When an In atom (bonded to 5 O; 2.84 Å from the defect) at interstitial H (charge +1; as a hydroxyl; nearest metals Ga at 2.4 Å, Ga at 2.6 Å, In at 2.7 Å, In at 2.8 Å and Ga at 2.9 Å) in amorphous InGaZnO4 (cooled at 270 K/ps) is calculated with r²SCAN (remark: not checked against measurements; a learned potential made the glass; without the cell's charged background, about 0.2 eV higher per unit of positive charge; with the core hole its sign may differ), the initial-state ΔBE(In 1s) vs. the In mean in the defect-free film is 0.17 eV and the initial-state ΔBE(In 1s) vs. the same atom without the defect is 0.19 eV. We ran r²SCAN on an In atom (bonded to 6 O; 2.87 Å from the defect) at interstitial H (charge -1; as H on metal; nearest metals In at 1.8 Å, In at 2.0 Å, Ga at 2.4 Å, In at 2.9 Å and In at 3.5 Å) in amorphous ternary oxide containing indium and gallium in a mole ratio of 3 to 1 (remark: not checked against measurements; a learned potential made the glass; usually not the lowest form at this charge; includes a lasting rearrangement of the glass; without the cell's charged background, about 0.2 eV higher per unit of positive charge; with the core hole its sign may differ) and found that its initial-state ΔBE(In 1s) vs. the In mean in the defect-free film is -0.46 eV and its initial-state ΔBE(In 1s) vs. the same atom without the defect is -0.18 eV. When an In atom (bonded to 5 O and 1 H; to 6 O without the defect; 2.04 Å from the defect) at an O vacancy holding two H (charge 0; as two H on metals; the missing O was bonded to 2 In, 1 Ga and 1 Zn; nearest metals In at 2.1 Å, In at 2.1 Å, Ga at 2.3 Å, Zn at 2.8 Å and Ga at 3.3 Å) in a-InGaZnO (In:Ga:Zn = 3:1:2) is calculated with r²SCAN (remark: not checked against measurements; a learned potential made the glass; includes a lasting rearrangement of the glass; with the core hole its sign may differ), the initial-state ΔBE(In 1s) vs. the In mean in the defect-free film is 0.00 eV and the initial-state ΔBE(In 1s) vs. the same atom without the defect is 0.25 eV.